Computed values

formula	space group	case	theory	result
Bi3SbS6	Cmc21	-	WC	calculated lowest direct band-gap energy E$_{dir}$ 1.411 eV
MgZnS$_2$ (magnesium zinc sulfide)	I-42d, no. 122	(110)-oriented surface, t$_{film}$ = 5.9 Å	r²SCAN	CBM depth below vacuum 2.9 eV
Sc-Mo compound Sc$_3$Mo$_4$	I4/mmm, no. 139	-	optB88-vdW	density of electronic states g(E) within roughly 0.2 eV on either side of the Fermi level 0.967 states/eV per atom
InAl$_2$N$_3$ (indium aluminum nitride)	Imm2, no. 44	-	HSE	calculated lowest direct band-gap energy E$_{dir}$ 3.046 eV
ScZrN$_2$ (scandium zirconium nitride)	R-3m, no. 166	(11-20)-oriented surface, t$_{film}$ = 11.2 Å	PET-OMAD-S (machine-learned potential)	E$_{surf}$ 3.0 J/m^2
La3Co3Sb	P63/m	(0001) surface, 4.2 Å film	r²SCAN	work function φ 2.6 eV
Co-In compound CoIn$_8$	P31m, no. 157	neutral vacancy on the In sublattice (next to 1 Co and 8 In), supercell size: 27 atoms	r2SCAN+rVV10	density of electronic states g(E) within roughly 0.4 eV on either side of the Fermi level 0.523 states/eV per atom
Sr-Cu compound Sr$_2$Cu	C2/m, no. 12	-	GGA-PBEsol	bulk modulus B 17 GPa